Simulation summary

ωB97M-V without VV10//ωB97X-D3(BJ) predicts that gaseous WF5(NHtBu) (name: (tert-butylamido)pentafluorotungsten) (remark: not checked against measurements) has a mean static electronic polarizability ⟨α⟩ of 15.9 Å^3.
ωB97M-V without VV10//ωB97X-D3(BJ) predicts that gaseous SbBr2 (name: antimony dibromide) (remark: not checked against measurements) has a mean static electronic polarizability ⟨α⟩ of 12.9 Å^3.
ωB97M-V without VV10//ωB97X-D3(BJ) predicts that gaseous Zr(NMe2)2(OH)2 (name: bis(dimethylamido)dihydroxozirconium) (remark: not checked against measurements) has a mean static electronic polarizability ⟨α⟩ of 18.1 Å^3.
ωB97M-V without VV10//ωB97X-D3(BJ) gives gaseous Ga(C5Me5)Me2 (name: dimethyl(pentamethylcyclopentadienyl)gallium) (remark: not checked against measurements) a mean static electronic polarizability ⟨α⟩ of 25.7 Å^3.